1. Ag2 Br1 Cl1 (space group Fmm2): PET-MAD-S 1.6 (machine-learned potential) average volume per atom 32 A^3/atom